- Ta at the Mo(110)/TiN(111) coincidence interface with N-terminated TiN, substituting at the most open Mo lattice site, areal density one solute per 0.98 nm², 14:13 cell matching, rotation angle 0.8°, TiN in-plane strains of 0.2% and -2.7%: r²SCAN (remark: not checked against measurements; an idealized interface, with no sites tried inside the TiN) segregation energy from a substitutional site in bulk Mo (negative if bound) 0.04 eV
- Sc at the Σ5 symmetric tilt grain boundary with [001] tilt axis and (310) GB plane in bcc Mo, 0.78 nm² per solute atom: r²SCAN (remark: this method missed its lab check) segregation energy from a substitutional site in bulk Mo (negative if bound) (most stable site) -0.34 eV
- Ta at the coincidence-site interface formed by Mo(110) and 3C-SiC(111) with Si termination, solute in place of Mo, 1.0 Å away from the interface plane, areal density one solute per 0.84 nm², 6:5 cell matching, rotation angle 19.5°, SiC in-plane strains of 2.3% and 0.2%: r²SCAN (remark: not checked against measurements; an idealized interface, with no sites tried inside the SiC) segregation energy from a substitutional site in bulk Mo (negative if bound) -0.01 eV
- Ru at the coincidence interface of Mo(110) with Al-terminated α-Al2O3(0001), one solute atom per 0.77 nm², matched at 11:4 surface cells, rotated by 7.1°, Al2O3 strained by 2.4% and -3.9%: RPBE (remark: not checked against measurements; an idealized interface, with no sites tried inside the Al2O3; the cell's two interfaces act on each other across the thin layer) segregation energy from a substitutional site in bulk Mo (negative if bound) (most stable site) -0.82 eV
- W at the Mo(110)/TaN(0001) coincidence interface with N-terminated WC-type TaN, substitutional at the Mo site under greatest compression, 1.05 nm² per solute, 15:14 supercell matching, rotation 0.4°, in-plane strain in TaN of 1.4% and -0.7%: r²SCAN (remark: not checked against measurements; an idealized interface, with no sites tried inside the TaN) segregation energy from a substitutional site in bulk Mo (negative if bound) 0.17 eV